compound, space group, system, measured, theory, result
orthorhombic Ba3Sr2Ge3, Fmmm, -, -, r²SCAN, net magnetic moment μ 0.0 μB per atom
monoclinic Tl3BiCu2Te4, C2/m, -, -, r2SCAN+rVV10, formation enthalpy -0.2 eV atom⁻¹
orthorhombic In2Ga2Si3O10, Fdd2, -, -, r²SCAN, theoretical smallest direct gap 3.77 eV
rhombohedral ordered CsI2.5Br0.5, R3m, -, -, r2SCAN+rVV10, crystal density 4.64 g/cm³; energy above the lowest-energy combination of other phases 30 meV/atom; atomization energy per atom 2.26 eV atom⁻¹
trigonal Rb2CuRhBr6, P-3m1, -, -, r2SCAN+rVV10, net magnetic moment μ 0.0 μB per atom
tetragonal FeIr5, P4/mmm, -, -, r²SCAN, net magnetic moment μ 0.0 μB per atom
hexagonal Na2O2, P-62m, -, formation enthalpy -510.9 kJ/mol (298 K), r²SCAN, formation enthalpy -1.2 eV atom⁻¹
monoclinic Sr2HgMoO6, P21/c, -, -, r²SCAN, net magnetic moment μ 0.0 μB per atom
rhombohedral ordered Sn0.5Ge0.5F3, R-3, -, -, HSE, theoretical VBM–CBM gap 5.5 eV
orthorhombic KBiHgSe3, Cmcm, -, -, "r2SCAN, of the electrons alone", n_max − n_min 0.928; n 2.972
stolzite (PbWO4), -, -, band gap 3.9 eV (scheelite), HSE, theoretical VBM–CBM gap 4.3 eV
Ti3Ir2PtGa3, P-62m, -, -, r²SCAN, net magnetic moment μ 0.0 μB per atom
monoclinic RbHgF3, P21/m, -, -, r²SCAN, formation enthalpy -2.1 eV atom⁻¹
monoclinic Li3PO2S2, P21/c, -, -, HSE, theoretical VBM–CBM gap 4.9 eV
Cs2GeTeS2, C2/m, -, -, r2SCAN+rVV10, maximum n⁷p²/(ρv) for Brillouin scattering 1094.4 10⁻⁹ m² s/kg; pressure coefficient of the mean refractive index 69.32 10⁻³ per GPa; maximum stress-optic constant C 121.7 per TPa; maximum acousto-optic figure of merit M2 for longitudinal waves 408.4 10⁻¹⁵ s³/kg
rhombohedral AgBiSe2, R-3m, -, "AgBiSe2 (P-3m1): density 7.95 g/cm³ (300 K, X-ray density)", r²SCAN, crystal density 7.93 g/cm³; atomization energy per atom 2.87 eV atom⁻¹
2H-MoS2, -, -, "density 4.92 g/cm³ (molybdenite), cohesive energy 5.13 eV per atom (heats of formation)", r2SCAN+rVV10, crystal density 4.90 g/cm³; energy above the lowest-energy combination of other phases -259 meV/atom; atomization energy per atom 5.04 eV atom⁻¹
monoclinic TlPaO4, C2/c, -, -, r²SCAN, formation enthalpy -2.5 eV atom⁻¹
CsSnIBr2, Pmc21, -, -, r2SCAN+rVV10, formation enthalpy -1.3 eV atom⁻¹
rhombohedral Zn2P2Se6, R-3, -, -, rev-vdW-DF2, formation enthalpy -0.3 eV atom⁻¹
NaLi3FeH6, R-3m, -, -, r²SCAN, formation enthalpy -0.4 eV atom⁻¹
monoclinic Li2MoF5, C2/m, -, -, r2SCAN+U, formation enthalpy -2.9 eV atom⁻¹
rhombohedral NaIBr2, R-3m, -, -, HSE, theoretical smallest direct gap 2.13 eV
orthorhombic Cs2Te3, Immm, -, -, HSE, theoretical smallest direct gap 1.34 eV
tetragonal MgZnGe, P4/nmm, -, -, r²SCAN, "flat-surface absorptance averaged over the solar spectrum 49 %; plasmonic quality factor −ε1/ε2 at 300 nm 1.17; R(300 nm) 73 %; T_vis (daylight, 10 nm thick film) 14 %; difference in reflectivity between polarization directions at a wavelength of 300 nm 0 points; principal plasma energy ratio ħω_p,mid/ħω_p,max 1"
trigonal NaLiZnS2, P3m1, -, -, r²SCAN, ε_inf 4.34; minimum optical phonon frequency at q = 0 109 1/cm; highest zone-centre phonon wavenumber with the longitudinal-optical (LO) correction 473 1/cm
rhombohedral Hg3TeF6, R-3, -, -, rev-vdW-DF2, net magnetic moment μ 0.0 μB per atom
BaMg2CoH7, P3m1, -, -, r2SCAN+rVV10, net magnetic moment μ 0.0 μB per atom
orthorhombic SrSn2Se4, Ama2, temperature: 300, -, r2SCAN+rVV10, "4-phonon to total scattering rate ratio for heat-carrying modes (phonon BTE, r2SCAN, 300 K) 15 %; MFP below which phonons contribute 50% of κ_lat at 300 K (r²SCAN, BTE) 4.3 nm"
SrZnAsP, Imm2, -, -, r²SCAN, crystal density 4.89 g/cm³; energy above the lowest-energy combination of other phases 35 meV/atom; atomization energy per atom 3.22 eV atom⁻¹
tetragonal CsIr2As2, I4/mmm, -, -, "phonons alone in PBEsol, at 300 K", electronic mean free path ℓ at T = 300 K 9.8 nm
tetragonal Hg2GeS4, I-42m, -, -, r²SCAN, "proportion of κL due to wave-like phonon tunnelling at 300 K (Boltzmann equation, r2SCAN) 18 %; ratio of κL in the most conductive direction to that in the least conductive at 300 K (Boltzmann transport, r²SCAN) 1.13; κ_lat along the lowest-conductivity axis (T = 300 K, BTE, r²SCAN) 0.55 W/m-K; average phonon linewidth-to-frequency ratio at 300 K from the Boltzmann transport equation with r2SCAN 5.8 %; lattice thermal conductivity along the most conductive direction at 300 K (BTE, r2SCAN) 0.63 W/m-K; MFP below which phonons contribute 50% of κ_lat at 300 K (r²SCAN, BTE) 18.0 nm"